Simulation summary

Q: What does r2SCAN give for tetragonal Rh3NiGa2 (110) in P4/mmm (8.4 Å film)?
A: The total magnetic moment per atom is 0.3 Bohr magnetons per atom.